DFT results

| Crystal | Symmetry | Case | Theory | Remark | Surface energy [J/m2] |
|---|---|---|---|---|---|
| Cd3Sn | Pm-3m | (211) slab | r²SCAN | - | 0.39 |
| BaYCuTe3 | Cmcm | (001) surface | r²SCAN | - | 0.45 |
| Li2Ni2Ga3 | C2/m | (22-1) slab, nonmagnetic calculation | r²SCAN | perhaps lowered by a distortion | 0.57 |
| MoGa2 | Fddd | (311) surface | r²SCAN | - | 1.57 |
| Zr4MoGe3 | I4/mcm | (210) slab | LDA | - | 2.23 |
| Sc4ZrC4 | I4/m | (101) slab | r²SCAN | - | 1.31 |
| Gd8AgGa7O24 | P-1 | (1-10) slab | r²SCAN | - | 1.28 |
| IrGe | Pnma | (011) slab | r²SCAN | - | 1.43 |
| SrCa4O4(O2) | I4/mmm | (114) slab | r²SCAN | - | 0.89 |
| NbTcTe | F-43m | (331) slab | r²SCAN | may be polar | 1.75 |
| Cs4B5C25 | Amm2 | (100) surface | r²SCAN | - | 0.30 |
| Ag3AsO4 | P-43n | (310) slab | r²SCAN | perhaps lowered by a distortion | 0.55 |
| Pd5Au4Sn | P-4m2 | (001) slab | r²SCAN | - | 1.27 |
| CsBaCaH3S | P4/nmm | (001) slab | r²SCAN | - | 0.06 |
| ThMo6Se8 | R-3 | (21-31) slab | r²SCAN | perhaps lowered by a distortion | 0.75 |
| Zn18Ga3Al20As19S20 | Cm | (001) slab | r²SCAN | may be polar | 0.80 |